## ZrN (Fm-3m), in shear on (110) along [001], other stresses relaxed
PBEsol results
remark: the same calculation in r2SCAN missed its lab check; in r2SCAN an instability sets in before the peak
ideal shear strength (first peak of the true stress): 50.2 GPa